DFT results

1. amorphous InGaZnO4 of low density (4.75 g/cm³), In atom (bonded to 4 O; 1.98 Å from the defect) at an O vacancy (charge +2; the missing O was bonded to 1 In and 2 Ga; nearest metals In at 2.0 Å, Ga at 2.7 Å, Ga at 3.0 Å, Ga at 3.2 Å and Ga at 3.7 Å): HSE06 on r2SCAN geometries (remark: such values missed their lab check, which had only other elements; a learned potential made the glass; includes a lasting rearrangement of the glass) quadrupole coupling C_Q of ¹¹⁵In 296 MHz